[DFT-PBE] Ni2CuSn (Ama2), (100) surface, 4.3 Å film: average nearest-neighbor distance ⟨d_NN⟩ = 2.520 Å, film thickness (nucleus to nucleus) = 2.655 Å, separation of the closest pair of atoms = 2.426 Å
[PBE+D3(BJ)] monoclinic NaGeI3 (P2_1/m, no. 11), ultrathin sheet, number of layers: 2: average nearest-neighbor distance ⟨d_NN⟩ = 2.825 Å, separation of the outermost nuclei along the surface normal = 11.68 Å, avg. interlayer spacing = 7.066 Å
[DFT-PBE] nickel monoaluminide, (001)-oriented film, slab thickness of about 10 Å, indexed in the ordered cell, Al atoms nearest the surface replaced with Ge: average nearest-neighbor distance ⟨d_NN⟩ = 2.459 Å, separation of the outermost nuclei along the surface normal = 8.552 Å, nearest-neighbour separation between a substitutional atom and the host film = 2.475 Å
[DFT-PBE] gamma-TiCu, (110)-oriented surface, 4.4 Å thick: average nearest-neighbor distance ⟨d_NN⟩ = 2.506 Å, film thickness (nucleus to nucleus) = 2.256 Å, separation of the closest pair of atoms = 2.506 Å
[DFT-PBE] In2NP (P3m1), (11-20) surface, 9.7 Å film: average nearest-neighbor distance ⟨d_NN⟩ = 2.248 Å, film thickness (nucleus to nucleus) = 8.818 Å, separation of the closest pair of atoms = 2.081 Å
[DFT-PBE] orthorhombic TaWN2 (Imm2, no. 44), (100)-oriented surface, 7.3 Å thick: average nearest-neighbor distance ⟨d_NN⟩ = 2.132 Å, film thickness (nucleus to nucleus) = 5.678 Å, separation of the closest pair of atoms = 2.043 Å
[DFT-PBEsol] orthorhombic TiGeO4 (Cmmm, no. 65), (010)-oriented surface, 6.4 Å thick: average nearest-neighbor distance ⟨d_NN⟩ = 1.842 Å, film thickness (nucleus to nucleus) = 5.971 Å, separation of the closest pair of atoms = 1.791 Å
[DFT-PBEsol] Al2CO (P-6m2), (11-20) surface, 8.6 Å film: average nearest-neighbor distance ⟨d_NN⟩ = 1.935 Å, film thickness (nucleus to nucleus) = 7.161 Å, separation of the closest pair of atoms = 1.886 Å